First-principles data

Task: estimate the DFT-PBEsol result for a (010) slab of NbTiSi4 in P2_1/m (film 7.1 angstroms in thickness).
Answer: vacuum work function 4.43 eV

Task: estimate the rev-vdW-DF2 result for a (11-20) slab of NbTaN in P3m1 (film 4.6 angstroms in thickness).
Answer: vacuum work function 3.80 eV

Q: What does HSEsol give for bismuth telluroiodide in P3m1?
A: The calculated band gap Eg is 1.52 eV.
As measured, it has an optical gap of 0.46 eV (E parallel to c, possibly direct transition).

Q: What does DFT-PBEsol give for Sb_Si (site 1 of 2) in ZrHfSi2O8 in I-4m2 (sublattice concentration 1/6)?
A: The a-axis length is 6.608 angstrom, the lattice parameter c is 6.099 angstrom, the average distance from the impurity site to the 4 nearest atoms is 1.942 angstrom and the lattice volume change on a per-atom basis is 2.635 %.